First-principles data

At the HSE06 on r2SCAN geometries level, an O atom (bonded to 1 In, 1 Ga and 2 Zn; 2.98 Å from the defect) at an O vacancy holding one H (charge -1; as H on metal; the missing O was bonded to 1 In and 2 Zn; nearest metals Zn at 1.9 Å, In at 2.2 Å, Zn at 2.4 Å, Ga at 3.0 Å and Zn at 3.5 Å) in InGaZnO₄ (amorphous) (remark: such values missed their lab check; a learned potential made the glass; metals trap two of the electrons, and in HSE06 such forms are almost never as stable as charge +1) shows a quadrupole coupling C_Q of ¹⁷O of 3.52 MHz.